{"compound": "OH-terminated SiO2(101) (α-cristobalite, single silanols, 4.9 OH nm⁻²)", "system": "etch step (*O)3Si(NH2) + HCl(g) → (*O)3SiCl + NH3(g) (HCl replacing NH2), 1.63 nm² supercell", "method": "transition-state theory on HSE06-D3(BJ)//r2SCAN+rVV10", "remark": "r2SCAN+rVV10 missed its lab check on barriers; a higher saddle may lie on the way; the saddle covers only a later part of the step", "log10 of the rate of crossing the barrier in s⁻¹ (from the gas at 1 Torr, per free site, 250 °C)": 1.9, "log10 of the rate of crossing the barrier in s⁻¹ (from the gas at 1 Torr, per free site, 600 °C)": 2.2, "log10 of the rate constant of crossing the barrier in s⁻¹ (from the adsorbed state, 25 °C)": -0.5, "log10 of the rate constant of crossing the barrier in s⁻¹ (from the adsorbed state, 250 °C)": 5.5, "log10 of the rate constant of crossing the barrier in s⁻¹ (from the adsorbed state, 600 °C)": 8.8}